Computed values

Ti diffusion along the coincidence interface of Mo(110) with Si-terminated 3C-SiC(111), 6:5 coincidence cell, rotation angle 19.5°, SiC strained by 2.3% and 0.2% by DFT-PBEsol (remark: the same calculation in r2SCAN missed its lab check; an idealized interface) => energy of the segregated solute minus that at its most stable site in bulk Mo -0.12 eV
C diffusion along the coincidence interface of Mo(001) with TiN(001), 8:9 coincidence cell, rotation angle 45°, TiN strained by -0.7% and -0.7% by DFT-PBEsol (remark: the same calculation in r2SCAN missed its lab check; an idealized interface) => energy of the segregated solute minus that at its most stable site in bulk Mo -2.29 eV
Al diffusion along the Σ7 (321)[-111] symmetric tilt grain boundary in bcc Mo by DFT-PBEsol (remark: the same calculation in r2SCAN missed its lab check) => energy of the segregated solute minus that at its most stable site in bulk Mo -0.34 eV